According to LDA, CuAu-ordered GaInSb₂ (remark: doubtful: the run may have ended in a false, metastable or unconverged electronic or spin state) has a longitudinal speed of sound in a polycrystal of 3.794 km/s, a transverse speed of sound in a polycrystal of 2.038 km/s and an elastic Debye temperature of 217.2 K. According to SevenNet-l3i5 (machine-learned potential), rock-salt SnS (Fm-3m) (on the lattice of SnSe) has a longitudinal speed of sound in a polycrystal of 3.695 km/s, a transverse speed of sound in a polycrystal of 2.108 km/s and an elastic Debye temperature of 230.2 K. In experiments on unstrained SnS (Pnma), the longitudinal speed of sound is 3715 m/s (ultrasonic pulse echo) and the transverse speed of sound is 1701 m/s, or 1.701 km/s (ultrasonic pulse echo). In experiments on unstrained SnS (orthorhombic, Pnma), the Debye temperature is 270 K (80 K). At the SevenNet-l3i5 (machine-learned potential) level, the strontium cadmium hafnium oxide SrCdHf₂O₆ (Fm3̄m) shows a longitudinal speed of sound in a polycrystal of 5.970 km/s, a transverse speed of sound in a polycrystal of 3.257 km/s and an elastic Debye temperature of 448.6 K. According to PET-OMat-S (machine-learned potential), CaF2-type PtAl₂ has a longitudinal speed of sound in a polycrystal of 4.512 km/s, a transverse speed of sound in a polycrystal of 1.615 km/s and an elastic Debye temperature of 209.9 K.